Calculations on an O atom (bonded to 4 Zn; 3.83 Å from the defect) at interstitial H (charge -1; as a hydroxyl; nearest metals Zn at 2.4 Å, Zn at 2.5 Å, Zn at 2.7 Å, Zn at 2.8 Å and In at 2.8 Å) in indium zinc oxide (amorphous, 1 In per 5 Zn) with HSE06 on r2SCAN geometries (remark: such values missed their lab check; a learned potential made the glass; it may ionize in a larger cell; metals trap two of the electrons, and in HSE06 such forms are almost never as stable as charge +1; includes a lasting rearrangement of the glass) yield an electric quadrupole coupling constant C_Q of the O-17 nucleus of 3.22 MHz.
Calculations on an O atom (bonded to 1 In, 1 Ga and 1 Zn at 1.85 to 2.11 Å) in amorphous mixed oxide of indium, gallium and zinc in the atomic proportions 1:2:1 (defect-free quenched configuration #6) with LAK on r2SCAN geometries (remark: such values missed their lab check; a learned potential made the glass) yield an electric quadrupole coupling constant C_Q of the O-17 nucleus of 4.93 MHz.
Calculations on an O atom (bonded to 1 In and 2 Ga at 1.87 to 2.16 Å) in indium gallium oxide (amorphous, 1 In per 1 Ga) (defect-free quenched configuration #5) with LAK on r2SCAN geometries (remark: such values missed their lab check; a learned potential made the glass) yield an electric quadrupole coupling constant C_Q of the O-17 nucleus of 5.33 MHz.
Calculations on an O atom (bonded to 3 Ga at 1.89 to 2.14 Å) in amorphous Ga2O3 (defect-free, quenched sample 5) with r2SCAN with semicore states (remark: such values missed their lab check; a learned potential made the glass) yield an electric quadrupole coupling constant C_Q of the O-17 nucleus of 4.87 MHz.
Calculations on an O atom (bonded to 1 In and 3 Zn; 2.78 Å from the defect) at interstitial H (charge +1; as a hydroxyl; nearest metals In at 2.7 Å, Zn at 2.7 Å, In at 2.8 Å, In at 2.9 Å and In at 3.2 Å) in indium zinc oxide (amorphous, 5 In per 1 Zn) with LAK on r2SCAN geometries (remark: such values missed their lab check; a learned potential made the glass; includes a lasting rearrangement of the glass) yield an electric quadrupole coupling constant C_Q of the O-17 nucleus of 2.96 MHz.
With r2SCAN, we obtain for an O atom (bonded to 1 In and 2 Ga; 2.73 Å from the defect) at interstitial H (charge +1; as a hydroxyl; nearest metals Ga at 2.3 Å, In at 2.5 Å, In at 2.5 Å, Ga at 2.6 Å and Ga at 2.8 Å) in amorphous mixed oxide of indium, gallium and zinc in the atomic proportions 1:4:1 (remark: such values missed their lab check; a learned potential made the glass) an electric quadrupole coupling constant C_Q of the O-17 nucleus of 6.65 MHz and an electric field gradient asymmetry parameter of 0.25.
Calculations on an O atom (bonded to 1 In and 2 Ga; 2.77 Å from the defect) at interstitial H (charge -1; as H on metal; nearest metals Ga at 1.6 Å, In at 1.9 Å, Ga at 2.9 Å, Ga at 3.3 Å and In at 3.6 Å) in indium gallium oxide (amorphous, 1 In per 2 Ga) with LAK on r2SCAN geometries (remark: such values missed their lab check; a learned potential made the glass; usually not the lowest form at this charge) yield an electric quadrupole coupling constant C_Q of the O-17 nucleus of 4.67 MHz.
With r2SCAN, we obtain for an O atom (bonded to 1 In and 3 Zn; 2.79 Å from the defect) at an O vacancy holding one H (charge +1; as H on metal; the missing O was bonded to 1 In and 2 Zn; nearest metals Zn at 1.8 Å, Zn at 1.9 Å, In at 2.4 Å, In at 3.4 Å and Zn at 3.5 Å) in indium zinc oxide (amorphous, 1 In per 1 Zn) (remark: such values missed their lab check; a learned potential made the glass) an electric quadrupole coupling constant C_Q of the O-17 nucleus of 2.05 MHz and an electric field gradient asymmetry parameter of 0.40.
With HSE06 on r2SCAN geometries, we obtain for an O atom (bonded to 3 In and 1 Zn; 2.81 Å from the defect) at interstitial H (charge -1; as H on metal; nearest metals In at 1.9 Å, In at 2.0 Å, Zn at 2.9 Å, In at 3.1 Å and In at 3.1 Å) in indium zinc oxide (amorphous, 2 In per 1 Zn) (remark: such values missed their lab check; a learned potential made the glass; usually not the lowest form at this charge) an electric quadrupole coupling constant C_Q of the O-17 nucleus of -2.17 MHz.
Calculations on an O atom (bonded to 2 In and 1 Zn; to 3 In and 1 Zn without the defect; 1.72 Å from the defect) at an O vacancy (charge +2; the missing O was bonded to 2 In, 1 Ga and 1 Zn; nearest metals Zn at 2.3 Å, In at 2.5 Å, In at 2.7 Å, Ga at 2.9 Å and In at 3.1 Å) in amorphous In-Ga-Zn oxide (In:Ga:Zn = 3:1:1) with r2SCAN (remark: such values missed their lab check; a learned potential made the glass; the sign means little, as η is near 1) yield an electric quadrupole coupling constant C_Q of the O-17 nucleus of 2.79 MHz and an electric field gradient asymmetry parameter of 0.95.
Calculations on an O atom (bonded to 1 In and 2 Ga; 3.00 Å from the defect) at an O vacancy (charge +2; the missing O was bonded to 1 In and 2 Ga; nearest metals Ga at 2.2 Å, In at 2.3 Å, Ga at 2.7 Å, Ga at 2.9 Å and Ga at 3.3 Å) in amorphous In-Ga oxide (In:Ga = 1:5) with LAK on r2SCAN geometries (remark: such values missed their lab check; a learned potential made the glass) yield an electric quadrupole coupling constant C_Q of the O-17 nucleus of 5.55 MHz.
Calculations on an O atom (bonded to 2 Ga and 1 Zn at 1.81 to 1.97 Å) in gallium zinc oxide (amorphous, 1 Ga per 1 Zn) (defect-free quenched configuration #8) with r2SCAN with semicore states (remark: such values missed their lab check; a learned potential made the glass) yield an electric quadrupole coupling constant C_Q of the O-17 nucleus of 4.90 MHz.